## AsAu2InS4 (P1), under 4 GPa
DFT-PBEsol results
lowest optical phonon at the zone centre (negative if imaginary): 43.34 cm⁻¹

## ordered In0.6Al0.4P0.6As0.4 (R3m)
DFT-PBEsol results
lowest optical phonon at the zone centre (negative if imaginary): 36.72 cm⁻¹